Calculated properties

monoclinic ZrBiSr2O6 [P2_1/c, no. 14] by r2SCAN meta-GGA -> average partial charge on strontium by Bader partitioning 1.62 e, average partial charge on bismuth by Bader partitioning 2.18 e, average partial charge on zirconium by Bader partitioning 2.62 e, average partial charge on oxygen by Bader partitioning -1.34 e